VWO5 in I4mm was studied in revTPSS, where its density of states within about 0.2 eV of the Fermi level equals 0.311 states/eV per atom.

orthorhombic C3 Nb2 Ta1 in Immm, No. 71 (-2% biaxial strain parallel to (001)) was studied in PET-OMAD-S (machine-learned potential), where its energy relative to the unstrained cell equals 14.57 meV/atom and its mean in-plane stress, positive in tension equals -10.99 GPa.

tetragonal Ge1 Hf2 O8 Si1 in I-4, No. 82 ((110) plane strained biaxially by +3%, remaining dimensions unchanged) was studied in PBE, where its mean in-plane stress, positive in tension equals 12.53 GPa.

Within GW (G₀W₀@PBEsol), rhombohedral As1 Bi1 Se2 Te1 in R3m, No. 160 (using the BiSbSe2Te cell parameters) is found to have a theoretical band gap of 0.55 eV.

Within PET-OMAD-S (machine-learned potential), trigonal ordered Sn0.25Ge0.5625Si0.1875 in P3m1, No. 156 (+3% [0001] uniaxial strain) is found to have an energy relative to the unstrained cell of 7.238 meV/atom and a uniaxial stress, positive in tension of 3.080 GPa.

Ga4Al4Sb3As5 in Pm was studied in PBEsol, where its formation energy equals -0.25 eV/atom.

Within PBEsol, tetragonal Hf2 O8 Ti1 Zr1 in I-4, No. 82 is found to have a formation energy of -3.42 eV/atom.

Within PBE, cubic rubidium bromide in Pm-3m, No. 221 ([001], [110] shear strain component = +2.25%) is found to have an energy relative to the unstrained cell of 0.293 meV/atom and a shear stress of 0.112 GPa.

tetragonal Ca1 Nb2 O6 Sr1 in P4/mmm, No. 123 was studied in LDA, where its formation energy equals -3.23 eV/atom.

rhombohedral Mg1 O3 Ru1 in R-3, No. 148 was studied in r²SCAN+rVV10, where its magnetic moment equals 0.40 μB/atom.

Within GFN1-xTB (tight binding), trigonal ordered Si0.5Sn0.5 in P3m1, No. 156 ((0001) plane strained biaxially by +3%, remaining dimensions unchanged) is found to have an energy relative to the unstrained cell of 13.18 meV/atom and a mean in-plane stress, positive in tension of 2.672 GPa.

Within MACE-MPA-0 (machine-learned potential), Pd3Au3Sn2 in P-6m2 is found to have a formation energy of -0.27 eV/atom.

cubic tantalum monocarbide in F-43m, No. 216 ([001], [110] shear strain component = +4.5%) was studied in PET-MAD-S 1.6 (machine-learned potential) (remark: without LO-TO splitting), where its highest zone-center phonon equals 646 cm-1.

trigonal Cd4 Hg2 S1 Se5 in P3m1, No. 156 (+1% [0001] uniaxial strain) was studied in Stillinger-Weber (force field), where its volume equals 27.4 Å³/atom.

PdNiGe2 in Pmc21 was studied in PBEsol, where its volume equals 14.5 Å³/atom.

Cu3Au-type PdAu3 (-1.5% [001] uniaxial strain) was studied in PBEsol (remark: without LO-TO splitting), where its highest zone-center phonon equals 176 cm-1.